Computed values

Formula; Symmetry; System; Method; Result
RbAgAu6S4; Cm; +2% uniaxial strain along [010]; PET-OMat-S (machine-learned potential); "ΔE vs. the undeformed cell -1.384 meV/atom; uniaxial stress (tension positive) 2.951 GPa"
Cu3PSe4; Pmn21; +0.5% biaxial strain in the (100) plane; r²SCAN; "ΔE vs. the undeformed cell 0.346 meV/atom; average in-plane stress (σ_xx + σ_yy)/2 (tensile > 0) 0.650 GPa"
ilmenite zinc metastannate; -; +3% biaxial strain parallel to (0001), zero out-of-plane strain; rigid-ion Morse (force field); "ΔE vs. the undeformed cell 23.31 meV/atom; average in-plane stress (σ_xx + σ_yy)/2 (tensile > 0) 10.26 GPa"
rhombohedral CeC3O6H3; R3m; (0001) in-plane biaxial strain of -2%; MACE-MPA-0 (machine-learned potential); "ΔE vs. the undeformed cell 3.704 meV/atom; average in-plane stress (σ_xx + σ_yy)/2 (tensile > 0) -2.902 GPa"
thortveitite-type cadmium pyroarsenate; -; (001) in-plane biaxial strain of +1.5%; PET-MAD-S 1.6 (machine-learned potential); "ΔE vs. the undeformed cell 2.151 meV/atom; average in-plane stress (σ_xx + σ_yy)/2 (tensile > 0) 1.659 GPa"
NbMoN2; P-6m2; +2.25% shear strain between [0001] and [1-100]; PET-OMat-S (machine-learned potential); "ΔE vs. the undeformed cell 4.076 meV/atom; shear stress component 5.480 GPa"
trigonal ordered ZnS0.5Se0.5; P3m1; (0001) in-plane biaxial strain of +1.5%; Stillinger-Weber (force field); "ΔE vs. the undeformed cell 3.937 meV/atom; average in-plane stress (σ_xx + σ_yy)/2 (tensile > 0) 1.946 GPa"
HgZn5S4Se2; Cm; +1.5% biaxial strain in the (001) plane; Stillinger-Weber (force field); "ΔE vs. the undeformed cell 3.915 meV/atom; average in-plane stress (σ_xx + σ_yy)/2 (tensile > 0) 1.920 GPa"
tetragonal Ba2 O6 Pb1 Zr1; P4/mmm; (001) in-plane biaxial strain of -1.2%; SevenNet-l3i5 (machine-learned potential); "ΔE vs. the undeformed cell 4.004 meV/atom; average in-plane stress (σ_xx + σ_yy)/2 (tensile > 0) -3.438 GPa"
Cd2SSe; P3m1; +1.5% biaxial strain in the (0001) plane; SevenNet-l3i5 (machine-learned potential); "ΔE vs. the undeformed cell 3.100 meV/atom; average in-plane stress (σ_xx + σ_yy)/2 (tensile > 0) 1.171 GPa"
rhombohedral potassium lutetium sulfide; R-3m; (10-10) in-plane biaxial strain of +3%; PBEsol+D3(BJ); "ΔE vs. the undeformed cell 13.81 meV/atom; average in-plane stress (σ_xx + σ_yy)/2 (tensile > 0) 3.071 GPa"
monoclinic Nb1 O5 V1; Cm; (001) in-plane biaxial strain of +0.8%; PET-OMat-S (machine-learned potential); "ΔE vs. the undeformed cell 1.711 meV/atom; average in-plane stress (σ_xx + σ_yy)/2 (tensile > 0) 2.460 GPa"